Crystal & Space group & Functional & Result \\
\hline
MoP2 & C2/m, no. 12 & vdW-DF-cx & DOS within ~0.2 eV of EF 0.235 states/eV per atom \\
FeCo2Ga & P4/mmm, no. 123 & DFT-LDA & DOS within ~0.2 eV of EF 0.551 states/eV per atom; average electron speed at the Fermi level 3.303 10⁵ m/s; electron spin polarization in an energy window around EF 1.69 %; VRH shear modulus G 82.25 GPa; polycrystalline Young's modulus (Hill) 220.3 GPa; elastic stiffness constant C11 374.3 GPa \\